DFT results

Within DFT (r2SCAN), Br in an interstitial position in α-NbO₂ (I4₁/a) is found to have a M_tot(host cell + one Br atom) − M_tot(host cell) of 1 μ_B.
Within DFT (r2SCAN), Br in an interstitial position in tetragonal SrPr₄Sn₁₅ (P4/mmm) (remark: 4f moments left out) is found to have a M_tot(host cell + one Br atom) − M_tot(host cell) of 0.00 μ_B.
Within DFT (r2SCAN), Br in an interstitial position in Zr₂GaC MAX phase is found to have a M_tot(host cell + one Br atom) − M_tot(host cell) of 0.00 μ_B.
Interstitial Br in Co14Ni (P42/mnm) was studied in DFT (r2SCAN), where its M_tot(host cell + one Br atom) − M_tot(host cell) equals -0.50 μ_B.
Within DFT (r2SCAN), Br in an interstitial position in cubic ScHf₃N₄ (Pm3̄m) is found to have a M_tot(host cell + one Br atom) − M_tot(host cell) of 0.00 μ_B.